germanium diarsenide [Pmc21, orthorhombic], carriers: holes, per-atom: 0.05; r2SCAN meta-GGA; superconducting critical temperature T_c at a hole concentration of 0.05 per atom in r2SCAN: 0.0 K; superconducting critical temperature T_c at a hole doping of 0.05 per atom (anisotropic theory, r2SCAN): 0.0 K; electron-phonon coupling strength calculated with r2SCAN at a hole concentration of 0.05 per atom: 0.27; r2SCAN logarithmically averaged phonon energy ħω_log at a doping of 0.05 holes per atom: 8.7 meV